| formula | symmetry | case | functional | DMFT quasiparticle mass enhancement m*/m_b | coefficient of the T-linear electronic heat capacity per formula unit in DMFT [mJ/(mol K²)] | largest long-lived local moment along one axis in paramagnetic DMFT [μB] | largest unscreened (instantaneous) local moment along one axis within DMFT [μB] |
|---|---|---|---|---|---|---|---|
| trigonal Co3Ni3C | P-3m1 | double counting: fixed, bands: pbesol, kelvin: 600 | PBEsol+DMFT at 600 K with a fixed double counting, paramagnetic | 2.07 | 83.3 | 0.88 | 1.64 |